Simulation summary

Formula, Space group, Case, Theory, Remark, Result, expt.
arsenic (As), R-3m, -, MN12-SX, -, computed band gap 2.02 eV, As (grey amorphous): band gap = 1.2 eV (300 K)
Au2SnSb, P4/mmm, +1.6% uniaxial strain along [110], MS-PBEl, -, computed band gap 0.00 eV, -
BaPbTeO6, P312, -, DFT-LDA, -, computed smallest direct gap 1.878 eV, -
Pt4Ni3PdAu4Al4, I4mm, on the lattice of Pt4Ni3PdAu4Ga4, DFT (PBEsol), -, density of states within about 0.4 eV of the Fermi level 0.362 states/eV per atom, -
NbZrV2Se8, P2/m, at 1 GPa, rev-vdW-DF2, -, computed band gap 0.00 eV, -
KGaBr6, P1, -1% uniaxial strain along [001], r2SCAN meta-GGA, -, lattice constant a 6.365 Å; lattice constant b 6.670 Å; lattice constant c 7.297 Å; density 3.246 g/cm³; mean distance to the nearest neighbour 2.498 Å; shortest distance from K to its first shell of neighbours 3.440 Å, -
HfTiP, P-62m, +1% uniaxial strain along [11-20], rMS-RPBEl, -, "density of states within about 0.2 eV of the Fermi level 0.886 states/eV per atom; energy relative to the unstrained cell 1.233 meV/atom; uniaxial stress, positive in tension 2.321 GPa", -
Ni2Pd8Ga, C2/m, -, r2SCAN meta-GGA, -, magnetic moment 0.32 μB per atom, -
Cu4Al2InBS8, C2, -0.5% biaxial strain in the (001) plane, DFT (PBEsol), -, computed smallest direct gap 1.340 eV, -
Mg3Al2P4, C2/c, at 6 GPa, r2SCAN+D3(BJ), -, volume 17.8 Å³ per atom, -
Ni6FeIr, P-3m1, -, MACE-MPA-0 (machine-learned potential), -, formation energy -0.03 eV per atom, -
Al3PAsSb, P3m1, on the lattice of Ga3PAsSb, DFT (PBEsol), doubtful: the gap is so narrow that the bands may be inverted, hole mass (harmonic mean over directions) 0.276 m_e, -
Mn3CoGa4, P4/mmm, +1% biaxial strain in the (110) plane, PBEsol+DMFT, -, computed band gap 0.00 eV, -
SrBi2S4, R3m, R3m order with 10% unlike pairs, HSE06+D3(BJ), doubtful: it includes the strain energy of another functional's geometry, formation energy -0.89 eV per atom, -
La2Au6In, Fm-3m, -, PET-MAD-S 1.6 (machine-learned potential), -, longitudinal speed of sound in a polycrystal 2.949 km/s; transverse speed of sound in a polycrystal 0.985 km/s; elastic Debye temperature 117.0 K, -
MnCo2Al, Pm-3m, -, PET-OMat-S (machine-learned potential), -, volume 11.6 Å³ per atom, -